[LDA] cubic AgBa₂Sb [#225]: energy of formation = -0.8 eV per atom